First-principles data

[r2SCAN] intermetallic Ba2CuPd3Zn4 (C222), uniaxial [100] strain of +2%: longest Pd bond length in the first coordination shell = 2.580 angstrom, mean transverse normal strain = -0.735 %
[HSE06+D3] C6H12N2PdS4 (P-1), at 1.5 GPa: longest Pd bond length in the first coordination shell = 2.326 angstrom, volume change = -9.769 %
[r2SCAN] Pd5AuBi4 (Immm), at 4 GPa: longest Pd bond length in the first coordination shell = 2.885 angstrom, volume change = -3.581 %
[r2SCAN] Pd5Zn3 (Cmmm), -3% biaxial strain in the (010) plane: longest Pd bond length in the first coordination shell = 2.966 angstrom, out-of-plane strain ε_⊥ for the (010) orientation = 3.534 %
[r2SCAN] Zr2PdSi2 (Immm): longest Pd bond length in the first coordination shell = 2.436 angstrom